tetragonal B2C2Er (P4/mbm)
functional: GGA-PBE
shear elastic modulus: 126 GPa
modulus of elasticity: 308 GPa

rock-salt LaAs (Fm-3m)
functional: r²SCAN
shear elastic modulus: 44 GPa
modulus of elasticity: 109 GPa

monoclinic AsF (P2_1/m)
functional: r2SCAN+rVV10
shear elastic modulus: 16 GPa
modulus of elasticity: 40 GPa

triclinic Cl2O4PaU (P-1)
functional: r2SCAN+rVV10
shear elastic modulus: 34 GPa
modulus of elasticity: 84 GPa

tetragonal MoO4Sr (P4/nbm)
functional: r²SCAN
shear elastic modulus: 36 GPa
modulus of elasticity: 93 GPa
experiment: MoO4Sr (I41/a): shear modulus 33 GPa, Young's modulus 87 GPa

MoP3S2 (P-3m1)
functional: r2SCAN+rVV10
shear elastic modulus: 34 GPa
modulus of elasticity: 81 GPa

orthorhombic F3Tl (Pnma)
functional: r²SCAN
shear elastic modulus: 35 GPa
modulus of elasticity: 90 GPa

MoN2 (P63/mmc)
functional: GGA-PBE
shear elastic modulus: 207 GPa
modulus of elasticity: 512 GPa

hexagonal LiNa2Pt3 (P6_3/mmc)
functional: r²SCAN
shear elastic modulus: 42 GPa
modulus of elasticity: 110 GPa

tetragonal I2Na4O (I4/mmm)
functional: r2SCAN+rVV10
shear elastic modulus: 15 GPa
modulus of elasticity: 39 GPa

cubic Cu3Fe4GdO12 (Im-3)
functional: r2SCAN+U
shear elastic modulus: 101.8 GPa
modulus of elasticity: 263 GPa

rhombohedral CaLi4O3 (R-3m)
functional: r²SCAN
shear elastic modulus: 75 GPa
modulus of elasticity: 179 GPa

Ruddlesden-Popper Sr2TiO4 (I4/mmm)
functional: r2SCAN+rVV10
shear elastic modulus: 84 GPa
modulus of elasticity: 212 GPa

tetragonal Co2FeNiSi4Zr2 (P-4m2)
functional: r²SCAN
shear elastic modulus: 105.8 GPa
modulus of elasticity: 266 GPa

Ni2MnSi (I4/mmm)
functional: r²SCAN
shear elastic modulus: 57 GPa
modulus of elasticity: 156 GPa

rhombohedral Mo2Ni3Si (R-3m)
functional: r²SCAN
shear elastic modulus: 147 GPa
modulus of elasticity: 373 GPa

monoclinic AgBi2ClSe3 (P2_1/m)
functional: r2SCAN+rVV10
shear elastic modulus: 19 GPa
modulus of elasticity: 50 GPa

cubic Ag2LaSn (Fm-3m)
functional: GGA-PBE
shear elastic modulus: 17 GPa
modulus of elasticity: 47 GPa

monoclinic ordered Cs0.5Na0.5VO3 (C2/c)
functional: r²SCAN
shear elastic modulus: 12 GPa
modulus of elasticity: 33 GPa

tetragonal Be2CaIr4Zn2 (I4/mmm)
functional: r²SCAN
shear elastic modulus: 62.5 GPa
modulus of elasticity: 165 GPa

rhombohedral Cl6NiPt (R-3)
functional: r2SCAN+U
shear elastic modulus: 26.8 GPa
modulus of elasticity: 67 GPa

hexagonal Al4OYb2 (P-6m2)
functional: r²SCAN
shear elastic modulus: 52.7 GPa
modulus of elasticity: 125 GPa

orthorhombic Al5CeNi2 (Immm)
functional: GGA-PBE
shear elastic modulus: 61.1 GPa
modulus of elasticity: 151 GPa

RbAlSi (C2/m)
functional: r2SCAN+rVV10
shear elastic modulus: 12 GPa
modulus of elasticity: 31 GPa